{"compound": "a-Si3N4 surface bearing 4.3 NH2 groups and 4.3 NH groups per nm²", "system": "dimethylbis(methylcyclopentadienyl)hafnium adsorbed on a full inhibitor layer of acetylacetone (enol) (bound by Hacac + NH2* → C5H7O2* + NH3; 3.4 per nm²), less one molecule per cell,, simulation cell cross-section 1.16 nm²", "method": "transition-state theory on ωB97M-V//r2SCAN+rVV10", "remark": "not checked against measurements; one patch of a glass that a learned potential made; the slab has a lower form; with estimated vibrations", "kB T² d ln k_des/dT for molecular desorption at 250 °C [eV]": 0.94, "log10 of the rate constant for non-dissociative desorption in s⁻¹ at 150 °C": 7.2, "log10 of the rate constant for non-dissociative desorption in s⁻¹ at 250 °C": 9.3, "log10 of the rate constant for non-dissociative desorption in s⁻¹ at 350 °C": 10.8}